First-principles data

Compound, Functional, Shortest W-W bond length at the adsorbate/surface interface [Å], Minimum bond length from adsorbed-species carbon to surface tungsten [Å], W-C bond length of the adsorbed species [Å], W-O bond length of the adsorbed species [Å], C-O bond length of the adsorbed species [Å]
adsorbed W(CO) on W(110), rev-vdW-DF2, 2.48, 1.99, 2.19, 2.35, 1.22